Computed values

the Fm-3m barium fluoride (111)/Fm-3m gold(111) interface was studied in r2SCAN+rVV10 (remark: an idealized interface; this method failed its lab check), where its inverse areal capacitance of the interface with ions held fixed equals 1.9 m²/F and its EOT increase with ions held fixed equals 0.7 angstrom.

the P4_12_12 silica(101)/ML zirconium disulfide interface was studied in r2SCAN+rVV10 (remark: an idealized interface; this method failed its lab check), where its inverse areal capacitance of the interface with ions held fixed equals 3.1 m²/F and its EOT increase with ions held fixed equals 1.1 angstrom.

Within r2SCAN+rVV10, the P2_1 HZO(10-2)/I4_1/amd dimolybdenum nitride (101) interface, which rearranged (remark: an idealized interface; this method failed its lab check) is found to have an inverse areal capacitance of the interface with ions held fixed of -0.2 m²/F and an EOT increase with ions held fixed of -0.1 angstrom.

the P-3m1 lanthanum oxide (0001)/Fm-3m aluminum(100) interface was studied in r2SCAN+rVV10 (remark: an idealized interface; this method failed its lab check), where its inverse areal capacitance of the interface with ions held fixed equals -1.3 m²/F and its EOT increase with ions held fixed equals -0.4 angstrom.

the R-3c lanthanum aluminate (01-12)/Fm-3m platinum(100) interface was studied in r2SCAN+rVV10 (remark: an idealized interface; this method failed its lab check), where its inverse areal capacitance of the interface with ions held fixed equals 3.1 m²/F and its EOT increase with ions held fixed equals 1.1 angstrom.

Within r2SCAN+rVV10, Pnma CaZrO3(100) on Fm-3m Ir(100) (remark: an idealized interface; this method failed its lab check) is found to have an inverse areal capacitance of the interface with ions held fixed of -1.0 m²/F and an EOT increase with ions held fixed of -0.4 angstrom.

Within r2SCAN+rVV10, Fm-3m SrF2(110) on P4/mmm TiAl(110) (remark: an idealized interface; this method failed its lab check) is found to have an inverse areal capacitance of the interface with ions held fixed of 0.2 m²/F and an EOT increase with ions held fixed of 0.1 angstrom.

the Pca2_1 zirconia(100)/Im-3m tantalum(100) interface was studied in r2SCAN+rVV10 (remark: an idealized interface; this method failed its lab check), where its inverse areal capacitance of the interface with ions held fixed equals -2.3 m²/F and its EOT increase with ions held fixed equals -0.8 angstrom.

Within r2SCAN+rVV10, the P4_2/mnm magnesium fluoride (110)/Fm-3m tantalum nitride (100) interface (remark: an idealized interface; this method failed its lab check) is found to have an inverse areal capacitance of the interface with ions held fixed of -1.7 m²/F and an EOT increase with ions held fixed of -0.6 angstrom.

Within r2SCAN+rVV10, C2/c Nb2O5(100) on Fm-3m Pt(111) (remark: an idealized interface; this method failed its lab check) is found to have an inverse areal capacitance of the interface with ions held fixed of -1.9 m²/F and an EOT increase with ions held fixed of -0.7 angstrom.

the P4_2/nmc zirconia(101)/Fm-3m aluminum(111) interface was studied in r2SCAN+rVV10 (remark: an idealized interface; this method failed its lab check), where its inverse areal capacitance of the interface with ions held fixed equals -1.2 m²/F and its EOT increase with ions held fixed equals -0.4 angstrom.

Within r2SCAN+rVV10, the Pnma lanthanum lutetium oxide (100)/Fm-3m silver(110) interface (remark: an idealized interface; this method failed its lab check) is found to have an inverse areal capacitance of the interface with ions held fixed of 1.6 m²/F and an EOT increase with ions held fixed of 0.5 angstrom.

the Pmc2_1 AlGaN2(010)/Fm-3m titanium carbide (100) interface was studied in r2SCAN+rVV10 (remark: an idealized interface; this method failed its lab check), where its inverse areal capacitance of the interface with ions held fixed equals 0.2 m²/F and its EOT increase with ions held fixed equals 0.1 angstrom.

Within r2SCAN+rVV10, the P6_3mc aluminum nitride (11-20)/Fm-3m aluminum(111) interface (remark: an idealized interface; this method failed its lab check) is found to have an inverse areal capacitance of the interface with ions held fixed of -0.2 m²/F and an EOT increase with ions held fixed of -0.1 angstrom.

R-3c LaAlO3(10-14), distorted by relaxation, on Im-3m W(110) was studied in r2SCAN+rVV10 (remark: an idealized interface; this method failed its lab check), where its inverse areal capacitance of the interface with ions held fixed equals -0.7 m²/F and its EOT increase with ions held fixed equals -0.3 angstrom.

Within r2SCAN+rVV10, the R-3c aluminum fluoride (01-12)/Fm-3m tantalum nitride (100) interface (remark: an idealized interface; this method failed its lab check) is found to have an inverse areal capacitance of the interface with ions held fixed of -0.2 m²/F and an EOT increase with ions held fixed of -0.1 angstrom.

Within r2SCAN+rVV10, the Aea2 Si2CN4(100)/Pm-3m nickel monoaluminide (110) interface (remark: an idealized interface; this method failed its lab check) is found to have an inverse areal capacitance of the interface with ions held fixed of -1.9 m²/F and an EOT increase with ions held fixed of -0.7 angstrom.

the Ia-3 lutetium oxide (110)/Fm-3m gold(110) interface was studied in r2SCAN+rVV10 (remark: an idealized interface; this method failed its lab check), where its inverse areal capacitance of the interface with ions held fixed equals 0.3 m²/F and its EOT increase with ions held fixed equals 0.1 angstrom.

P42/nmc HfO2(101) on P63/mmc Co(0001) was studied in r2SCAN+rVV10 (remark: an idealized interface; this method failed its lab check), where its inverse areal capacitance of the interface with ions held fixed equals -0.6 m²/F and its EOT increase with ions held fixed equals -0.2 angstrom.

the Cm ScAl3N4(010)/Fm-3m aluminum(111) interface was studied in r2SCAN+rVV10 (remark: an idealized interface; this method failed its lab check), where its inverse areal capacitance of the interface with ions held fixed equals -0.4 m²/F and its EOT increase with ions held fixed equals -0.2 angstrom.

the Pmc2_1 ScAlN2(110)/Fm-3m palladium(110) interface was studied in r2SCAN+rVV10 (remark: an idealized interface; this method failed its lab check), where its inverse areal capacitance of the interface with ions held fixed equals -1.3 m²/F and its EOT increase with ions held fixed equals -0.4 angstrom.

Within r2SCAN+rVV10, the Fd-3m carbon(100)/P4/mmm titanium aluminide (110) interface, which rearranged (remark: an idealized interface; this method failed its lab check) is found to have an inverse areal capacitance of the interface with ions held fixed of -1.9 m²/F and an EOT increase with ions held fixed of -0.7 angstrom.

Within r2SCAN+rVV10, the Cm ScAl3N4(010)/P6_3/mmc titanium(10-11) interface, which rearranged (remark: an idealized interface; this method failed its lab check) is found to have an inverse areal capacitance of the interface with ions held fixed of -1.6 m²/F and an EOT increase with ions held fixed of -0.5 angstrom.

Within r2SCAN+rVV10, the R-3c lanthanum aluminate (01-12)/Fm-3m nickel(100) interface (remark: an idealized interface; this method failed its lab check) is found to have an inverse areal capacitance of the interface with ions held fixed of 2.3 m²/F and an EOT increase with ions held fixed of 0.8 angstrom.